DFT results

TaLa₂AsO₈ (Cm), under biaxial strain of -3% in the (001) plane
functional: DFT (PBEsol)
strain-induced change in total energy: 7.495 meV/atom
average of the two in-plane principal stresses (tension taken as positive): -3.102 GPa

BiZnCaF (P4/nmm)
functional: DFT (PBEsol)
remark: doubtful: the cell is unstable against strain in DFT
stiffness matrix element C11: 105.8 GPa
stiffness matrix element C12: 22.12 GPa
stiffness matrix element C13: 33.42 GPa
stiffness matrix element C33: 66.51 GPa
stiffness matrix element C44: -29.70 GPa

InAlPAs (R3m), +1% biaxial strain in the (0001) plane
functional: GFN1-xTB (tight binding)
remark: without LO-TO splitting
highest optical phonon frequency at Γ: 367 cm-1

WTaSe₄, 2D slab
functional: DFT (PBE)
DOS near EF (about ±0.2 eV): 0.534 states/eV per atom